Relaxed structures from a DFT study of an As vacancy near the interface of Al2O3 on In0.5Ga0.5As(110)

They can include metastable forms and reference structures, such as a clean host or a free molecule. Learned potentials proposed many of the starting structures, and made any amorphous part.

A periodic cell (Al120As107Ga60H8In48O180, net moment 1 μB), relaxed in HSE06:
523
Lattice="11.849 12.4576 0 -11.849 12.4576 0 0.4713 -0.3127 30.4117" pbc="T T T"
As 1.634 4.106 0.177
As 1.631 8.206 0.208
As -4.472 8.263 0.203
As 7.36 8.263 0.181
As 1.646 16.567 0.161
As 1.638 20.661 0.195
As -10.221 12.402 0.319
As 1.622 12.41 0.34
As -4.022 16.609 0.433
Ga 3.095 6.156 0.501
As 7.833 16.596 0.47
Ga 3.104 18.617 0.502
Ga -2.757 14.379 0.644
Ga -2.936 6.461 0.699
Ga -2.898 10.047 0.745
Ga 8.947 10.032 0.718
Ga 9.094 14.366 0.655
Ga -2.943 18.923 0.664
Ga -9.11 10.267 0.842
As -4.086 12.291 0.841
As 7.759 12.281 0.832
Ga 2.72 10.275 0.868
Ga -9.108 14.521 0.883
Ga 2.748 14.529 0.892
H -3.272 12.317 2.121
H 8.578 12.291 2.109
In 0.235 4.097 2.397
In 0.232 16.561 2.371
In 0.288 20.649 2.442
In -5.773 8.177 2.489
In 0.282 8.19 2.457
In 6.067 8.178 2.471
In -11.674 12.318 2.508
In 0.17 12.33 2.523
In -5.725 16.587 2.498
In 6.126 16.586 2.525
As -1.342 1.996 2.644
As 4.45 6.129 2.585
As -1.394 6.168 2.588
As -7.427 10.22 2.627
As 4.417 10.222 2.634
As -7.38 14.535 2.616
As -1.351 14.465 2.64
As 4.47 14.537 2.632
As -1.397 18.633 2.556
As 4.454 18.588 2.593
As -1.393 22.664 2.638
As -1.39 10.213 2.662
In -5.995 12.359 2.705
In 5.854 12.361 2.7
As 1.702 4.058 4.611
As -4.209 8.179 4.61
As 1.751 8.161 4.629
As 7.633 8.182 4.59
As -10.111 12.336 4.631
As 1.733 12.341 4.643
As -4.18 16.503 4.616
As 1.701 16.519 4.587
As 7.675 16.5 4.636
Ga -2.807 18.586 4.629
As 1.75 20.619 4.621
Ga -2.802 6.124 4.659
Ga 3.138 6.091 4.665
Ga -8.764 10.244 4.716
Ga 3.078 10.249 4.72
Ga -2.846 10.251 4.673
Ga 9.001 10.251 4.653
As -4.24 12.339 4.677
As 7.609 12.34 4.67
Ga -8.771 14.449 4.691
Ga -2.839 14.415 4.657
Ga 9.017 14.411 4.658
Ga 3.074 14.452 4.702
Ga 3.138 18.551 4.668
As -1.46 1.928 6.724
In 0.13 4.012 6.715
As -1.462 6.088 6.739
As 4.472 6.076 6.733
In -5.779 8.15 6.716
In 0.126 8.164 6.677
In 6.059 8.155 6.694
As -1.464 10.247 6.717
In 0.131 12.324 6.712
As -7.392 14.404 6.746
As -1.472 14.391 6.73
In -5.776 16.468 6.708
In 0.119 16.472 6.676
In 6.074 16.468 6.721
As -1.47 18.55 6.712
As 4.474 18.535 6.736
In 0.123 20.622 6.667
As -1.468 22.706 6.699
In 0.14 24.773 6.706
As -7.367 10.234 6.753
As 4.475 10.242 6.752
In -5.794 12.327 6.785
In 6.051 12.332 6.776
As 4.453 14.408 6.762
As 1.689 3.988 8.832
Ga -2.819 6.055 8.825
Ga 3.072 6.056 8.772
As -4.183 8.134 8.796
As 1.716 8.144 8.756
As 7.652 8.147 8.774
Ga -8.753 10.206 8.806
Ga -2.826 10.219 8.783
Ga 3.083 10.221 8.802
Ga 9.015 10.228 8.763
As -10.125 12.285 8.793
As -4.193 12.296 8.844
As 1.708 12.299 8.802
As 7.65 12.305 8.835
Ga -8.783 14.38 8.803
Ga -2.828 14.37 8.819
Ga 3.062 14.385 8.823
Ga 9.031 14.369 8.805
As -4.194 16.443 8.798
As 7.661 16.437 8.805
As 1.687 16.452 8.785
Ga -2.836 18.525 8.791
Ga 3.074 18.519 8.774
As 1.709 20.6 8.751
As 4.467 6.035 10.803
In 0.125 8.115 10.835
In 6.039 8.116 10.841
As -1.476 10.196 10.843
As 4.476 10.21 10.848
As 4.477 18.493 10.805
In 0.117 20.593 10.828
As -1.485 22.673 10.823
As -1.451 1.886 10.877
As -1.457 6.025 10.906
In -5.762 8.092 10.889
As -7.356 10.175 10.855
In -5.816 12.286 10.905
In 0.118 12.279 10.888
In 6.042 12.314 10.909
As -7.407 14.344 10.857
As -1.49 14.352 10.917
As 4.427 14.362 10.9
In -5.81 16.406 10.863
In 0.111 16.423 10.889
In 6.055 16.409 10.876
As -1.479 18.506 10.872
In 0.155 24.725 10.893
In 0.148 3.957 10.984
Ga 3.103 5.974 12.844
Ga -2.939 10.209 12.843
Ga 8.896 10.233 12.815
Ga 3.118 18.487 12.848
As 1.732 8.068 12.888
As 7.604 8.099 12.934
Ga 3.104 10.142 12.898
Ga -8.684 10.177 12.936
As 1.751 12.229 12.948
As 1.742 16.424 12.947
Ga -2.906 18.457 12.91
As 1.758 20.569 12.863
Ga -2.795 5.955 13.01
As -4.182 8.046 12.983
As -10.078 12.232 12.963
As -4.286 12.273 13.016
As 7.584 12.328 13.02
Ga -8.717 14.331 12.958
Ga -2.881 14.322 12.998
Ga 3.087 14.336 12.999
Ga 9.07 14.366 12.969
As -4.277 16.4 12.987
As 7.616 16.394 12.98
As 1.746 3.922 13.078
In -0.104 8.033 14.764
As -1.586 10.147 14.843
In -0.01 20.549 14.777
As -1.553 22.622 14.784
As -1.154 2.078 14.928
In 0.032 12.175 14.912
In 11.87 12.227 14.925
As -1.508 18.428 14.94
As -1.304 5.741 15.009
As 4.376 6.019 14.964
In 6.027 8.047 15.035
As 4.457 10.133 14.983
As -7.309 10.158 15.022
As -7.303 14.263 15.042
As -1.376 14.336 14.998
In 0.173 16.415 15.037
As 4.388 18.487 14.954
In -5.786 8.046 15.067
As 4.437 14.348 15.127
In -5.838 16.398 15.127
In 6.009 16.419 15.074
In 6.052 12.241 15.205
In -5.605 12.243 15.329
In 0.939 3.997 15.677
Ga 2.467 6.429 16.515
Ga 8.982 14.023 16.518
Ga 2.583 18.703 16.639
Ga -9.054 9.792 16.722
Ga 2.725 9.926 16.715
Ga 8.945 10.126 16.814
Ga -9.048 14.225 16.785
Ga -2.894 10.157 16.937
As -10.119 12.042 16.931
As 7.91 16.261 16.95
Ga -2.678 6.028 17.029
As 0.993 8.255 17.049
As 1.691 12.201 16.964
Ga 2.827 14.384 17.022
As -3.934 16.187 16.983
Ga -2.857 18.391 17.014
As 1.086 20.547 17.05
As -4.237 7.979 17.201
As 7.578 7.987 17.167
As 7.652 12.201 17.302
Ga -2.248 14.127 17.322
As 1.479 16.557 17.316
As -4.016 12.32 17.435
O 3.381 6.603 18.215
H -8.334 9.388 18.186
H 3.444 9.4 18.175
H 7.114 16.043 18.217
O 3.568 19.069 18.234
O -1.524 22.469 18.218
O -1.502 9.948 18.334
H -4.702 16.28 18.287
O -1.098 15.272 18.466
O -1.821 5.724 18.746
O -8.45 13.926 18.833
O -1.903 17.999 18.836
O 10.666 13.017 18.889
O 3.4 13.91 18.92
O -1.338 12.933 18.986
Al 11.047 11.374 19.073
O -6.881 16.571 19.072
O 4.972 16.551 19.135
Al -0.546 16.884 19.088
Al -0.863 11.325 19.224
O -0.013 3.2 19.291
Al 3.805 8.009 19.292
Al -9.609 12.52 19.258
Al 2.106 12.592 19.316
Al 3.863 20.425 19.346
Al 3.83 5.384 19.356
Al 3.809 17.808 19.404
O 5.238 9.114 19.538
Al -0.674 4.709 19.585
Al 7.052 8.511 19.597
O -6.568 9.05 19.574
Al -4.762 8.41 19.666
O -3.777 9.856 19.748
O 8.065 9.941 19.66
Al -2.096 21.624 19.687
O 0.815 23.535 19.657
Al -2.112 9.074 19.777
O 0.793 11.188 19.78
O -3.069 20.178 19.833
Al -0.385 1.663 19.92
O -3.068 7.617 19.912
Al -0.69 14.284 19.948
Al -7.866 15.204 19.903
Al 4.009 15.184 19.989
O 2.755 4.2 20.119
O -5.553 11.6 20.096
O 6.294 11.649 20.078
O -8.572 11.203 20.159
O 3.233 11.254 20.194
O 2.78 16.598 20.227
Al -2.865 18.543 20.223
Al -2.856 5.952 20.35
O 4.575 6.674 20.307
O 2.248 8.357 20.318
O 1.1 13.833 20.27
Al -5.627 16.532 20.339
O 2.282 20.799 20.279
O 1.266 1.088 20.387
Al -6.913 10.582 20.374
Al 4.91 10.649 20.357
O -5.928 14.811 20.397
Al 6.204 16.53 20.418
O 0.683 18.179 20.393
O 4.521 19.083 20.423
O -4.585 5.46 20.52
O 0.569 5.731 20.519
Al 1.905 10.101 20.541
O 5.928 14.808 20.45
O -4.517 17.899 20.482
Al 1.923 22.525 20.484
O -0.569 21.042 20.641
O -0.582 8.591 20.738
O 10.101 10.828 20.684
Al 8.14 11.27 20.744
O -0.917 16.087 20.733
O -1.944 4.343 20.782
O -1.777 10.804 20.786
Al -3.748 11.229 20.777
Al -5.547 13.183 20.756
Al 6.33 13.194 20.812
Al 0.781 19.878 20.843
Al 0.763 7.46 20.979
O -3.816 13.033 21.111
O 8.079 13.07 21.102
Al 1.673 4.618 21.443
O -5.136 7.987 21.436
O 6.736 8.013 21.372
Al 5.888 6.429 21.499
Al 1.653 17.127 21.479
O -1.141 1.404 21.636
O -8.306 14.745 21.642
Al 5.877 18.86 21.566
O -1.199 13.687 21.663
O 3.535 14.636 21.671
Al 1.898 1.797 21.833
Al 1.847 14.297 21.786
O -6.476 17.081 21.811
O -2.031 18.45 21.841
O 5.369 17.036 21.901
Al -0.633 22.485 21.903
Al -0.66 10.044 22.003
O -6.667 12.926 22.047
O -6.842 10.22 22.141
O 5 10.224 22.111
O 5.227 12.905 22.098
O 1.228 22.469 22.113
O -2.316 6.278 22.194
O 1.206 10.002 22.167
Al -2.849 13.926 22.219
Al 9.026 14.025 22.202
Al -1.642 16.723 22.22
O 1.042 3.231 22.415
O -4.081 10.541 22.429
O 7.776 10.565 22.373
Al -2.047 4.535 22.505
Al 6.495 9.31 22.535
O 1.131 15.711 22.509
Al -5.359 9.286 22.584
O -3.107 15.66 22.597
O 2.575 5.48 22.683
O 2.599 17.946 22.72
O 0.567 19.591 22.671
O 0.535 7.159 22.774
O 8.584 15.671 22.771
O -10.453 13.031 23.02
Al -0.385 12.968 23.049
O 1.409 13.028 22.967
Al 11.444 12.986 23.026
Al -7.038 14.497 22.963
Al 4.779 14.454 23.017
Al -1.217 19.693 22.955
O 5.121 6.69 23.062
Al -1.255 7.323 23.131
O 5.151 19.117 23.146
O -1.399 21.427 23.133
O -1.422 9.031 23.247
O 11.04 11.335 23.216
Al 4.75 11.631 23.25
Al -7.098 11.663 23.235
Al 4.303 5.106 23.271
O -0.779 11.34 23.327
Al 4.299 17.543 23.338
O -0.806 4.499 23.749
Al 1.957 9.712 23.739
O -2.914 12.969 23.706
O 8.944 12.999 23.671
O -0.719 16.916 23.697
Al 1.976 22.191 23.687
O 2.867 8.224 23.831
O 2.882 20.699 23.833
Al 1.951 6.665 23.919
Al 7.958 11.487 23.921
O -5.411 14.492 23.856
Al 1.949 19.147 23.89
Al -3.898 11.465 23.969
O 6.366 14.424 23.961
O 4.245 15.919 24.039
O -7.568 15.955 23.997
O 3.23 10.902 24.147
O -8.628 10.954 24.124
O -7.785 13.281 24.14
Al -4.256 15.82 24.092
O -5.69 8.763 24.21
O 6.16 8.753 24.15
O 6.25 11.709 24.191
O -5.603 11.775 24.179
O 4.049 13.214 24.166
Al 7.468 15.758 24.239
O -0.712 1.656 24.341
Al 0.399 3.089 24.254
O -0.679 14.108 24.347
Al 0.461 15.534 24.281
Al 4.523 7.713 24.353
Al 4.52 20.159 24.401
Al -9.519 13.124 24.515
Al 2.313 13.105 24.501
Al -1.122 22.593 24.538
Al -1.121 10.158 24.644
O -4.93 17.273 24.628
O -1.723 19.251 24.582
O -1.657 6.877 24.774
O 6.827 17.234 24.752
O 2.041 2.354 24.914
O 3.608 6.075 24.864
O 0.704 9.779 24.946
O 8.882 10.374 24.909
O 3.598 18.537 24.912
O 0.703 22.248 24.872
O -2.968 10.404 25.003
O 2.044 14.771 24.973
Al -2.346 13.814 25.21
Al 9.474 13.812 25.225
Al -0.617 17.874 25.228
Al -0.615 5.429 25.314
Al 5.946 13.115 25.311
Al -5.856 13.206 25.259
O -3.039 15.444 25.337
O 0.937 6.438 25.422
O 8.761 15.431 25.417
O 0.899 18.931 25.368
Al -8.156 15.334 25.531
Al 3.684 15.313 25.587
O 0.224 3.904 25.837
O 0.235 16.379 25.836
Al -5.305 8.54 25.93
Al 6.553 8.552 25.87
O -4.147 13.004 25.947
O 7.709 12.958 25.944
Al -8.527 11.091 25.953
Al 3.324 11.091 25.97
O 2.054 12.32 26.042
O -4.319 19.522 26.05
O -4.325 7.051 26.132
O -7.043 8.231 26.122
O 4.815 8.238 26.076
O -9.775 12.342 26.051
Al -2.571 19.561 26.116
Al -2.579 7.087 26.262
O -6.926 11.537 26.299
O 4.933 11.556 26.302
O -6.857 14.333 26.314
Al -4.994 17.824 26.264
O -1.073 22.844 26.322
O -1.073 10.349 26.427
O 4.975 14.302 26.359
Al 6.819 17.824 26.373
Al 3.785 5.675 26.602
Al 3.771 18.142 26.648
O 2.991 4.056 26.706
Al 8.994 10.169 26.732
O 2.987 16.514 26.74
O -1.652 18.178 26.722
Al 0.646 22.471 26.734
O -1.675 5.667 26.814
O 2.534 9.777 26.839
Al 0.664 9.996 26.798
Al -2.869 10.152 26.817
O 2.511 22.238 26.801
O -4.72 9.867 26.93
O 7.144 9.878 26.867
O -1.763 13.932 26.856
O 10.081 13.921 26.872
O 5.374 5.509 27.04
Al -2.871 15.566 27.138
Al 1.169 19.34 27.119
Al 1.322 3.713 27.212
Al 1.199 6.864 27.17
Al 8.972 15.566 27.2
Al 1.311 16.189 27.229
O 5.344 17.998 27.153
O -2.398 20.899 27.242
O 2.919 7.02 27.418
O -2.412 8.432 27.367
O 2.879 19.495 27.423
Al 3.756 8.619 27.484
O -4.123 16.821 27.469
Al 3.72 21.092 27.501
O 0.315 8.321 27.608
O 7.704 16.808 27.551
O 0.292 20.801 27.553
Al -6.103 10.798 27.678
Al 5.778 10.782 27.663
Al 7.929 12.841 27.709
Al -3.936 12.859 27.709
O 0.944 2.026 27.797
Al -10.084 12.829 27.831
Al 1.756 12.837 27.817
O 0.938 14.492 27.8
O 0.755 5.302 27.949
O 0.738 17.79 27.929
O 0.493 23.972 27.938
O -2.782 11.533 27.988
O 0.504 11.521 27.966
O 9.081 11.509 27.956
Al -6.896 13.736 28.066
Al 4.947 13.703 28.1
Al -0.76 1.892 28.23
Al -0.77 14.373 28.223
O -1.441 3.539 28.338
O -5.573 12.399 28.28
O 6.291 12.376 28.284
O 3.382 13.04 28.279
O -8.458 13.08 28.276
O -3.8 14.503 28.258
O 8.043 14.476 28.29
O -1.449 16.026 28.281
Al -0.999 17.729 28.31
Al -0.973 5.239 28.384
O 4.776 9.616 28.438
O -7.124 9.646 28.463
Al -1.195 20.762 28.587
Al -1.161 8.301 28.664
Al -1.125 11.532 28.785
Al 10.722 11.519 28.773
Al -4.888 15.829 28.845
Al 6.951 15.789 28.906
O -6.411 15.095 28.994
O 5.43 15.045 29.054
O -1.348 19.116 29.314
O -1.305 6.641 29.378
O -1.252 9.871 29.51
O -1.151 13.227 29.486
O 10.702 13.201 29.492
O -1.272 22.308 29.472
H 4.63 5.852 29.753
H 4.653 18.311 29.77
